crystal  space group  case  functional  remark  WF [eV]  experiment
MgLaSn  I4/mmm  (100) face, 6.8 Å thick film  SOGGA  -  3.25  -
HfZrTiS6  -  chlorine on the sulfur site (next to 2 Hf and 1 Zr) in a sheet, Cl doping level: 8.33%  r2SCAN  doubtful  5.37  -
La5RuTe4  I4/m  (001) face, 12.8 Å thick film  vdW-DF3-opt2  -  3.45  -
SrAuBi  P-6m2  (11-20) face, 7.2 Å thick film  r2SCAN+D3(BJ)-ATM  doubtful: the k-mesh, or the interpolation on it, may be too coarse  3.35  -
La2ZnSi  P2_1/m  (010) face, 10.3 Å thick film  r2SCAN  -  2.82  -
Sc2RuCo  P4/mmm  (110) face, 11.1 Å thick film  HSE06  -  3.73  -
Sr2NiGe  R3m  (11-20) face, 6.3 Å thick film  PBEsol  -  2.92  -
λ-manganese dioxide  -  (001) face, 8.0 Å thick film  vdW-DF2  not the ground state  6.24  MnO2 (β, P42/mnm): work function 5.38 eV (pyrolytic, high vacuum after heat treatment)
W3Te4  R-3  (10-11) face, 14.1 Å thick film  r2SCAN  -  4.99  -
Pt5Ni4  I4/mmm  (110) surface, 17.0 Å film  PBEsol  -  5.53  -
Ti2TaMo3  -  (110) film, about 9 Å thick  HSE06  -  4.68  -
CaPtSi  Pnma  (010) face, 6.5 Å thick film  r2SCAN  -  3.36  -
La2ZnVO6  R-3  (11-20) face, 11.1 Å thick film  PBEsol  -  3.77  -
ZrAuGa  P-6m2  (11-20) face, 6.5 Å thick film  r2SCAN  -  4.48  -
MgYPdAu  F-43m  (110) face, 11.9 Å thick film  HSE06  -  3.31  -
GaGe2Bi  -  (110)-oriented film, ca. 8 Å thick, outermost bismuth exchanged for antimony  LDA  -  4.49  -
rocksalt indium arsenide  Fm-3m  (110) face, 8.0 Å thick film  LDA  -  4.92  InAs (F-43m): work function 4.9 eV (single crystal, (110) face, cleaved facet)
CsCl-type LaTl  Pm-3m  (110) face, 5.5 Å thick film  LDA  -  3.26  -
CuInGa3  P21/m  (010) surface, 7.8 Å film  HSE06  -  4.25  -
IrPd2Sn4  -  (10-11) film, about 11 Å thick (on the ordered crystal's own axes)  v2-sregTM  -  4.35  -
Fe2CoPdNi2  -  (100)-oriented film, thickness: approx. 11 Å, indexing: ordered cell, substitution: Mn for outermost Ni  HSE12s  -  3.83  -
Mo2GaC  -  (10-10)-oriented film, ca. 8 Å thick, outermost gallium exchanged for tin  WC  -  4.01  -
NiIn6Bi2  P-62m  (10-10) face, 20.6 Å thick film  N12  -  3.76  -
Ti2VSi6  C222  (001) face, 6.5 Å thick film  r2SCAN  -  3.64  -